DFT results

We ran r²SCAN-D4//ωB97X-D3(BJ) on the gas-phase ion-pair formation e⁻ + RuCpCl(CO) → RuCl(CO)⁻ + Cp⁺ + e⁻ (remark: not checked against measurements) and found that its E_th (thermochemical, 0 K) is 9.63 eV.